Compound	System	Method	Remark	ΔQ (+2/+1) [amu^½ Å]	Maximum atomic displacement between charge states +2 and +1 [Å]
hafnon (HfSiO4)	v_O, total magnetic moment 0 μB for q = +2 and 1 μB for q = +1	HSE06	one charge is never the lowest (negative U)	6.95	0.85